Computed values

1. Hg2Cd3S4Se in R3m, +3% biaxial strain in the (0001) plane: LDA volume 26.0 Å³/atom
2. La4PAsSb2 in P2/m, +1% uniaxial strain along [001]: optB88-vdW density of states within about 0.2 eV of the Fermi level 0.117 states/eV per atom
3. InGaB2N4 in R3m: PBEsol lowest optical phonon at the zone centre (negative if imaginary) 67.23 cm⁻¹
4. SbSBr (antimony sulfobromide) in C2/m, external pressure of 4 GPa: vdW-DF2 (remark: without LO-TO splitting) top optical phonon 294 cm-1
5. RbRhS2 in R-3m: r2SCAN hole mass (harmonic mean over directions) 1.160 m_e
6. Ta2SiC in R-3m: HSE06 (remark: without LO-TO splitting) top optical phonon 718 cm-1
7. Ga5NP3As in Imm2: r2SCAN density 4.728 g/cm³, mean distance to the nearest neighbour 2.272 Å, lattice constant a 3.768 Å, lattice constant b 3.768 Å, lattice constant c 26.25 Å, mean distance from the Ga site to its 4 nearest neighbours 2.302 Å
8. LiTlCl2 in Cmcm: r2SCAN mean electron mass 0.58 m_e